DFT results

Q: What does HSE06 give for B3N2P [No. 44] (-1% equibiaxial strain in (100))?
A: The calculated band gap is 1.73 eV.

Task: estimate the HSE06 result for Hg2C2P3N [P21].
Answer: calculated band gap 1.68 eV

Q: What does HISS give for Ti3Pd5 [No. 123] (+3% equibiaxial strain in (001))?
A: The calculated band gap is 0.00 eV.

Q: What does r2SCAN+SOC give for TaSiAs [No. 129]?
A: The calculated band gap is 0.00 eV.